Simulation summary

We ran HSE06 on r2SCAN+rVV10 geometries on double-layer MoSSe with AbA BcB stacking order and Se-terminated outer surfaces (planes Se, Mo, S, S, Mo, Se) (strain: -2% biaxial, stacking order: bottom → top, anions: uppercase) (remark: not checked against measurements) and found that its energy splitting of the two highest occupied bands at K is 57 meV and its difference in mean electrostatic potential at the atomic sites (upper layer minus lower) is -54.1 mV. We ran HSE06 on r2SCAN+rVV10 geometries on a bilayer of H-WSeTe (Se-W-Te from the bottom) on H-WSeTe (Te-W-Se from the bottom) in AbA BcB stacking (stacking notation starts at the bottom, capitals mark anions) (remark: not checked against measurements) and found that its energy splitting of the two highest occupied bands at K is 66 meV and its difference in mean electrostatic potential at the atomic sites (upper layer minus lower) is -61.2 mV.